First-principles data

Task: estimate the DFT-r2SCAN result for the tetragonal PtCaSiGe2 (100) surface (space group I4mm, no. 107) (film 4.4 angstroms in thickness).
Answer: work function 4.4 eV

Task: estimate the r2SCAN+SOC result for a N substitutional on C in hexagonal Pb3La5C (space group P6_3/mcm, no. 193) (1/4 substitution).
Answer: substitution energy -2.6 eV